First-principles data

| compound | symmetry | case | functional | remark | specific surface energy [J/m²] |
|---|---|---|---|---|---|
| monoclinic HfZrCoSi<sub>2</sub> (hafnium zirconium cobalt silicide) | C2/m, monoclinic | (010) surface plane, 7.7 Å thick film | PBEsol | - | 2.7 |
| tetragonal intermetallic Ti<sub>2</sub>MnFe | P4/mmm, tetragonal | (110) surface plane, 8.3 Å thick film | SevenNet-0 (machine-learned potential) | - | 2.1 |
| hexagonal Y<sub>3</sub>PtAl<sub>3</sub>Ge<sub>2</sub> (yttrium platinum aluminum germanide) | P-62m, hexagonal | (10-10) surface plane, 12.0 Å thick film | r2SCAN | - | 1.1 |
| Cu4ZrS4 | I-42m | (001) surface, 16.0 Å film | r2SCAN | - | 0.2 |
| hexagonal intermetallic CrIr<sub>5</sub> | P-62m, hexagonal | (10-10) surface plane, 16.2 Å thick film | r2SCAN | doubtful: it includes the strain energy of another functional's geometry | 3.4 |
| rhombohedral intermetallic Nb<sub>3</sub>W | R-3m, rhombohedral | (0001) surface plane, 4.6 Å thick film | r2SCAN+SOC | doubtful: it includes the strain energy of another functional's geometry | 2.8 |
| Sc4CN | C2/m | (010) surface, 8.1 Å film | r2SCAN | - | 2.0 |
| SrLaCo | Cmcm | (100) surface, 7.8 Å film | MACE-MPA-0 (machine-learned potential) | - | 0.5 |